Calculated properties

Task: estimate the the RPA on formation and cohesion (on r2SCAN's orbitals) result for Pt$_6$HfSc (R-3m).
Answer: cohesive energy in the random-phase approximation 6.61 eV atom⁻¹ and random-phase-approximation (RPA) formation energy -1.14 eV atom⁻¹

Task: estimate the the RPA on formation and cohesion (on r2SCAN's orbitals) result for CaB2C2 (Cmce).
Answer: cohesive energy in the random-phase approximation 5.77 eV atom⁻¹ and random-phase-approximation (RPA) formation energy -0.38 eV atom⁻¹

Q: What does the RPA on formation and cohesion (on r2SCAN's orbitals) give for thoreaulite (Ta$_2$SnO$_6$)?
A: The cohesive energy in the random-phase approximation is 6.49 eV atom⁻¹.

Q: What does the RPA on formation and cohesion (on r2SCAN's orbitals) give for CoCuGa3 (P3m1)?
A: The cohesive energy in the random-phase approximation is 3.36 eV atom⁻¹.